Computed values

first transition state in the aqueous oxidation of the Ge-Si bond of GeH3-SiH3 (a cluster model of SiGe) by H2O2 with F⁻, 3 further explicit waters, etchant at 1 mol/L, its parts already together, multistep oxidation; at this point: Si-F forms by B3LYP-D4/C-PCM => length of the Ge–Si bond to the leaving group 2.452 Å, imaginary frequency magnitude 117 cm^-1
the first intermediate in the aqueous cleavage of the Ge-Si bond of Ge(OH)F2-SiH3 (a cluster model of SiGe) by HF2⁻, 3 further explicit waters, etchant at 1 mol/L, associative path; at this point: adduct by B3LYP-D4/C-PCM => length of the Ge–Si bond to the leaving group 2.390 Å
fourth transition state in the aqueous oxidation of the Ge-Si bond of GeH(OH)2-SiH3 (a cluster model of SiGe) by H2O2 with HCl, 3 further explicit waters, etchant at 1 mol/L, its parts already together, multistep oxidation; at this point: Ge-O forms, O-O breaks and 2 H transfers by B3LYP-D4/C-PCM => length of the Ge–Si bond to the leaving group 4.905 Å, imaginary frequency magnitude 444 cm^-1, Ge···O distance for the bond being formed 2.449 Å, angle between the forming bond and the leaving-group bond 15 degrees
first intermediate of oxidative wet etching of SiGe by H2O2, modelled as aqueous oxidation of the Ge-Si bond of the cluster Ge(SiH3)(OH)F-SiH3, 3 further explicit waters, etchant at 1 mol/L, multistep oxidation; at this point: with the bond whole by B3LYP-D4/C-PCM => length of the Ge–Si bond to the leaving group 2.708 Å